First-principles data

r²SCAN run on rhombohedral Sc3PdO6 (R-3) finished: calculated E_gap = 1.27 eV
HSE06 run on monoclinic K2RbCsSb2O5 (Cm) finished: calculated E_gap = 3.95 eV
HSE06 run on monoclinic InCoCl6 (C2) finished: calculated E_gap = 3.45 eV
HSE06 run on orthorhombic ZrNa2Rb2Te4 (C222) finished: calculated E_gap = 2.37 eV
HSE06 run on orthorhombic V2SrO5 (Pmmn) finished: calculated E_gap = 3.29 eV
HSE06 run on orthorhombic Rb2ZnN12 (Pca21) finished: calculated E_gap = 5.27 eV
HSE06 run on hexagonal GdCeH2Cl4 (P-6m2) finished: calculated E_gap = 4.19 eV
HSE06 run on monoclinic C4H3Cl2NS (P21/c) finished: calculated E_gap = 4.11 eV